[GGA-PBEsol] rutile SnO2 (P42/mnm, No. 136), +2.25% biaxial strain in the (001) plane, other dimensions held: mean distance to the nearest neighbour = 2.085 Å, shortest distance from O to its first shell of neighbours = 2.085 Å, longest distance from O to its first shell of neighbours = 2.120 Å